Calculated properties

Calculations on Hg3Te2Se (space group Imm2, no. 44) with r2SCAN+rVV10 yield a ρ_calc of 7.91 g/cc, an E_hull (compound itself excluded from the hull) of 14 meV per atom, a cohesion energy of 1.83 eV/atom and a density of states at the Fermi level of 0.01 per eV per atom.
Calculations on TbRuGa3 (space group Pm-3m) with DFT-r2SCAN yield a ρ_calc of 8.96 g/cc, an E_hull (compound itself excluded from the hull) of 10 meV per atom and a density of states at the Fermi level of 0.34 per eV per atom.
With r2SCANh, we obtain for Ag7Cd4InGe4S16 (space group P1, no. 1) a ρ_calc of 4.73 g/cc and an E_hull (compound itself excluded from the hull) of 52 meV per atom.
With DFT-r2SCAN, we obtain for Fe3Sn (space group Pm-3m, no. 221) a ρ_calc of 8.49 g/cc, an E_hull (compound itself excluded from the hull) of 92 meV per atom, a cohesion energy of 4.22 eV/atom and a density of states at the Fermi level of 0.39 per eV per atom.
With DFT-r2SCAN, we obtain for Hf2TiN (space group Immm, no. 71) a ρ_calc of 10.72 g/cc, an E_hull (compound itself excluded from the hull) of 60 meV per atom, a cohesion energy of 6.57 eV/atom and a density of states at the Fermi level of 0.45 per eV per atom.
Calculations on Ag8In8Te15Cl (space group C2, no. 5) with HSEsol yield a ρ_calc of 5.85 g/cc and an E_hull (compound itself excluded from the hull) of 50 meV per atom.
Calculations on TaPd6In (space group P4/mmm, no. 123) with DFT-r2SCAN yield a ρ_calc of 12.39 g/cc, an E_hull (compound itself excluded from the hull) of 57 meV per atom, a cohesion energy of 4.84 eV/atom and a density of states at the Fermi level of 0.26 per eV per atom.
With DFT-r2SCAN, we obtain for ZnHf3N2 (space group P63/mmc, no. 194) a ρ_calc of 12.29 g/cc, an E_hull (compound itself excluded from the hull) of 104 meV per atom, a cohesion energy of 6.31 eV/atom and a density of states at the Fermi level of 0.53 per eV per atom.
Calculations on MgCd2Se3 (space group Imm2, no. 44) with DFT-r2SCAN yield a ρ_calc of 4.81 g/cc and a cohesion energy of 2.90 eV/atom.
With DFT-r2SCAN, we obtain for YPt5 (space group P6/mmm) a ρ_calc of 16.33 g/cc, an E_hull (compound itself excluded from the hull) of -20 meV per atom, a cohesion energy of 6.16 eV/atom and a density of states at the Fermi level of 0.66 per eV per atom.
Calculations on SrTa44B90 (space group C2/m, no. 12) with DFT-r2SCAN yield a ρ_calc of 12.08 g/cc, an E_hull (compound itself excluded from the hull) of 85 meV per atom, a cohesion energy of 7.39 eV/atom and a density of states at the Fermi level of 0.29 per eV per atom.
With r2SCAN+U, we obtain for Mo2O4(PO4) (space group P212121, no. 19) a ρ_calc of 3.87 g/cc, an E_hull (compound itself excluded from the hull) of 22 meV per atom and a density of states at the Fermi level of 0.07 per eV per atom.